Simulation summary

Crystal	Functional	Remark	Log10 of the forward rate constant in s⁻¹ (200 °C)	Log10 of the forward rate constant in s⁻¹ (300 °C)	Log10 of the forward rate constant in s⁻¹ (400 °C)	Log10 of the backward rate constant in s⁻¹ (300 °C, per site at unit coverages)
the reaction Mo(N(CH3)2)3* → Mo(N(CH3)2)2* + N(CH3)2* on Mo(110)	harmonic transition-state theory on r2SCAN+rVV10//rev-vdW-DF2	the same calculation in rev-vdW-DF2 missed its lab check on barriers	7.3	8.3	9.0	0.5
surface reaction NH2_ads → NH_ads + H_ads on single-crystal Ru(0001)	harmonic transition-state theory on rev-vdW-DF2	this method missed its lab check on barriers	7.2	8.2	9.0	1.4